[hybrid DFT (HSE06)] a Si dangling bond (backed by two O and one Si) near the interface of SiO2 on Si(111), 1.4 Å into the amorphous SiO2 from interface 1, total charge 0, reaction: Si-H + H2O → Si-OH + H2 (remark: one path at one site in one model; not checked against measurements): energy of the initial state relative to the neutral passivated site alone and H2O in the gas = 0.05 eV, energy of the transition state relative to the neutral passivated site alone and H2O in the gas = 1.68 eV, energy of the final state relative to the neutral passivated site alone and H2O in the gas = -0.41 eV
[HISS] threefold-coordinated Si atom bonded to two Si and one O, close to the HfSiO4/Si(001) interface, 0.6 Å into the Si from interface 2, the lower (001) face of Si against HfSiO4, total charge 0, reaction: Si-H + H2O → Si-OH + H2 (remark: one path at one site in one model; not checked against measurements): energy of the initial state relative to the neutral passivated site alone and H2O in the gas = -0.69 eV, energy of the transition state relative to the neutral passivated site alone and H2O in the gas = 1.03 eV, energy of the final state relative to the neutral passivated site alone and H2O in the gas = -0.41 eV